At the r2SCAN level, SrMg2In4 in I4/mmm shows a unscreened plasma energy of free electrons of 5.62 eV, a least unscreened plasma energy over polarisations of 5.53 eV, a lowest plasmon of 11.15 eV, a plasmonic quality −ε1/ε2 at 633 nm of 0.54, a sunlight absorbed by an opaque piece of 26 % and a daylight through a 10 nm film of 16 %.
According to r²SCAN shifted to the HSE06 gap+SOC, Bi₆ZnO₁₅P₂ in #5 has a refractive index at long wavelengths of 2.16, an electronic permittivity of 4.66, a refractive index at 589 nm of 2.23, a birefringence at long wavelengths of 0.062, a birefringence at 589 nm of 0.070 and a Abbe number of 21.